Calculated properties

At the revPBE level, MgZn₃S₃Se (No. 6) (remark: doubtful: it includes the strain energy of another functional's geometry) shows a heat of formation of -0.9 eV/atom. At the SevenNet-l3i5 (machine-learned potential) level, Al₂SiO₅ (No. 63) shows a heat of formation of -2.8 eV/atom. Measurements on Al2SiO5 (phase not stated) find a formation enthalpy of -2590.3 kJ/mol (298 K). According to vdW-DF-cx, AgGaSeS (No. 24) has a heat of formation of -0.5 eV/atom. At the DFT (LDA) level, MnRu4 (R-3m) (remark: doubtful: it includes the strain energy of another functional's geometry) shows a heat of formation of 0.1 eV/atom.